At the r²SCAN+rVV10 level, a (110)-oriented half-Heusler ZrNiBi surface (4.4 Å film) shows a surface energy of 1.3 J m⁻².
According to HSE06, the (110) surface of RuPdAs (F-43m) (6.1 Å film) has a computed energy gap of 0.0 eV.
At the PBEsol level, the N(i)^{0} defect in Ti3VC2 (P6_3/mmc) (48-atom cell) (remark: doubtful: the cells may differ in a second way, such as a distortion that only some of them made, so their differences needn't come from the stated change) shows an average DOS within approximately ±0.4 eV of the Fermi level of 0.664 states/eV per atom.
At the HSE12s+SOC level, a (11-20)-oriented PbSnO3 surface (R-3) (10.9 Å film) shows a CBM depth below vacuum of 3.1 eV.
According to r²SCAN, the Hg(Ga) defect (next to 3 P and 1 Sb) in Ga2Al2P3Sb (Pm) (1 in 8) has a cell length a of 5.713 angstrom, a cell parameter along the b axis of 3.949 angstrom, a c-axis length of 7.984 angstrom, a ⟨dNN⟩ (dopant site, 4-fold coordination) of 2.578 angstrom and a change in cell volume per atom of 0.993 %.
According to HSE06, the H(i)^{0} defect in ReSSe (I-4m2) (24-atom cell) (remark: doubtful) has a total spin magnetic moment of the cell of 0.250 μ_B and a highest spin moment of any atom of 0.104 μ_B.
At the r²SCAN level, CdHgZn2Se4 (P1) shows a cell length a of 4.166 angstrom, a cell parameter along the b axis of 7.203 angstrom and a c-axis length of 7.291 angstrom.
According to HISS, a (110)-oriented Pb2CdSeTe2 surface (C2/m) (4.2 Å film) has a computed Eg^dir of 2.279 eV.
According to MVS, the O(i)^{0} defect in Mg2YAg (Cmcm) (32-atom cell) has an average DOS within approximately ±0.4 eV of the Fermi level of 0.510 states/eV per atom.
According to r²SCAN, a (10-10)-oriented V6Au surface (R-3) (6.4 Å film) has a surface energy of 2.5 J m⁻².
At the r²SCAN-L level, Hf2Mn3Ga (R-3m) shows an average DOS within approximately ±0.4 eV of the Fermi level of 1.045 states/eV per atom.
According to rev-vdW-DF2, the Ga(Al) defect (8-fold site) in Y3Ru2Al9 (Immm) (1 in 18) has an average DOS within approximately ±0.4 eV of the Fermi level of 0.414 states/eV per atom.
At the r²SCAN level, the Al(Rh) defect in L12 TaRh3 (3.7% Al) shows a cell length a of 3.867 angstrom, a ⟨dNN⟩ (dopant site, 12-fold coordination) of 2.743 angstrom and a change in cell volume per atom of 0.219 %.
According to HSEsol, a (100)-oriented Pd2Ni surface (I4/mmm) (6.8 Å film) has a work function φ of 4.3 eV.
At the LDA level, a (010)-oriented SrYAuSe3 surface (P2_1/m) (10.2 Å film) (remark: doubtful: it includes the strain energy of another functional's geometry) shows a surface energy of 0.8 J m⁻².
According to r²SCAN, the V(Y)^{0} defect in YAgZrS4 (Imma) (28-atom cell, from the pure elements) has a defect formation enthalpy ΔHf of 9.4 eV.
At the r²SCAN level, UCuGe (P-6m2) shows an E_form of -0.3 eV atom⁻¹.
At the OFR2 level, the (010) surface of CaMg3Zn (P21/m) (8.5 Å film) shows a work function φ of 3.3 eV.
According to PBEsol, a neutral Sn vacancy (site 1 of 3) in Sr2CaZn3Sn4 (P-4m2) (30-atom cell) has an average DOS within approximately ±0.4 eV of the Fermi level of 0.321 states/eV per atom.
At the HSE06 level, Ga2Al2AsSb3 (Cm) shows an E_form of -0.3 eV atom⁻¹.
At the MS1 level, the Sn(Ga) defect in AgZn2GaSe4 (Pm) (1 in 4) shows a computed widest DOS gap near the Fermi level EF of 0.559 eV and a computed E_gap (HOMO-LUMO) of 0.000 eV.
According to optB88-vdW, the O(i)^{0} defect in SrNbO3 (I4/mcm) (30-atom cell, from the pure elements) (remark: doubtful: it includes the strain energy of another functional's geometry) has a defect formation enthalpy ΔHf of -2.7 eV.
At the PBEsol level, Ni7Ge2Si (I4/mmm) shows an average DOS within approximately ±0.2 eV of the Fermi level of 0.456 states/eV per atom, a G_VRH of 66.13 GPa, an isotropic Young's modulus in the Voigt–Reuss–Hill (VRH) scheme of 177.7 GPa, an elastic constant C11 of 252.1 GPa, an elastic constant C12 of 150.0 GPa and an elastic constant C13 of 168.8 GPa.
At the HSE06 level, Co2As2O7 (P1) (remark: not the ground state) shows a computed widest DOS gap near the Fermi level EF of 3.171 eV, a computed E_gap (HOMO-LUMO) of 3.171 eV and a highest spin moment of any atom of 2.738 μ_B.
According to HSE06, a (001) surface slab of WPd4 (about 8 Å thick) has an average DOS within approximately ±0.2 eV of the Fermi level of 0.566 states/eV per atom.
According to r²SCAN, the Pt(Pd)^{0} defect (next to 2 Fe, 5 Pd and 5 Pt) in Fe2Pt5Pd5 (C2/m) (36-atom cell) has an average DOS within approximately ±0.4 eV of the Fermi level of 0.788 states/eV per atom, a near-EF spin polarization of -15.93 %, a total spin magnetic moment of the cell of 30.39 μ_B and a highest spin moment of any atom of 3.556 μ_B.
According to r²SCAN, YIrZn (P31m) has an average DOS within approximately ±0.4 eV of the Fermi level of 0.447 states/eV per atom.
According to HSE06, a (10-10)-oriented FeCo3Pd2 surface (P-3m1) (4.5 Å film) has a work function φ of 4.5 eV.
At the Stillinger-Weber (force field) level, Cd4ZnSe5 (R3m) shows an atomic volume of 27 Å3/atom.
At the PBEsol level, PbSn3Te4 (Cmmm) shows a computed E_gap (HOMO-LUMO) of 0.000 eV.
At the r²SCAN level, the N(C) defect in Nb2AuC (P6_3/mmc) (1 in 8) shows a cell length a of 3.161 angstrom, a c-axis length of 13.80 angstrom, a ⟨dNN⟩ (dopant site, 6-fold coordination) of 2.174 angstrom and a change in cell volume per atom of -0.205 %.
At the PBEsol level, a (110)-oriented Mn3Fe4Co2Ni surface (Pmmm) (6.0 Å film) (remark: doubtful) shows a magnetic moment per atom of 1.0 μB per atom.